r2SCAN+rVV10 gives RuAg3Cl6 (space group P-31c) a volume of 21.8 Å³ per atom.